Calculated properties

Within HSE06 ΔSCF on r2SCAN+rVV10 geometries, a surface Zn atom (bonded to 3 O, and to O of the adsorbate; 1.6 Å below the adsorbate-free surface's top heavy atom) beside reacted HCOOH (split into CHO2 (on In and Zn) and H (on O)) on pristine surface of amorphous InGaZnO4 (coverage 0.86 per nm²) (remark: its lab check passed, but had no case like this; one small patch, and a learned potential made the glass; its calibration, in a metal, may not carry over; other products may be lower) is found to have a Zn 2p3/2 core-electron binding energy (CEBE) from the adsorbate-free substrate's vacuum level on a scale anchored to one measured line of 1027.80 eV. hydroxylated wurtzite ZnO(10-10), with 3.0 terminal OH, 3.0 bridging OH and 3.0 H2O per nm² was studied in r2SCAN ΔSCF on r2SCAN+rVV10 geometries (remark: its calibration, in a metal, may not carry over), where its Zn 2p3/2 core-electron binding energy (CEBE) in the slab interior at ~6 Å depth, referred to vacuum and anchored to one measured line equals 1025.69 eV.